Task: estimate the r2SCAN+D3(BJ)-ATM+SOC result for CuAgCdGeTe4 in I-4.
Answer: volume per atom 30.0 Å³/atom